Na₂InPuBr₆ (R3, rhombohedral)
functional: r2SCAN+U
⟨V_Bader⟩(Na): 10.0 Å³
⟨V_Bader⟩(In): 32.6 Å³
⟨V_Bader⟩(Pu): 22.0 Å³
⟨V_Bader⟩(Br): 43.3 Å³

Rb2NaNbS4 (P-1)
functional: r2SCAN+rVV10
⟨V_Bader⟩(Rb): 29.3 Å³
⟨V_Bader⟩(Na): 9.6 Å³
⟨V_Bader⟩(Nb): 14.4 Å³
⟨V_Bader⟩(S): 38.1 Å³

HgMn₃O₇ (R3̄, rhombohedral)
functional: r2SCAN+U
⟨V_Bader⟩(Hg): 21.3 Å³
⟨V_Bader⟩(Mn): 6.8 Å³
⟨V_Bader⟩(O): 13.1 Å³

WO(P2O7) (C2/m)
functional: r2SCAN+rVV10
⟨V_Bader⟩(W): 8.8 Å³
⟨V_Bader⟩(P): 2.8 Å³
⟨V_Bader⟩(O): 14.8 Å³

Fr₂KScCl₆ (Fm3̄m, cubic)
functional: r2SCAN+rVV10
⟨V_Bader⟩(Fr): 44.2 Å³
⟨V_Bader⟩(K): 19.0 Å³
⟨V_Bader⟩(Sc): 9.5 Å³
⟨V_Bader⟩(Cl): 33.8 Å³

Y₈PdTe₄Se₃ (R3̄m, rhombohedral)
functional: r2SCAN+rVV10
⟨V_Bader⟩(Y): 16.6 Å³
⟨V_Bader⟩(Pd): 35.4 Å³
⟨V_Bader⟩(Te): 40.0 Å³
⟨V_Bader⟩(Se): 32.5 Å³

CsNO2 (P3121)
functional: r2SCAN
⟨V_Bader⟩(Cs): 35.8 Å³
⟨V_Bader⟩(N): 12.1 Å³
⟨V_Bader⟩(O): 16.2 Å³

Sr₇Sn(BO₃)₆ (R3̄, rhombohedral)
functional: r2SCAN
⟨V_Bader⟩(Sr): 16.7 Å³
⟨V_Bader⟩(Sn): 9.9 Å³
⟨V_Bader⟩(B): 1.6 Å³
⟨V_Bader⟩(O): 15.5 Å³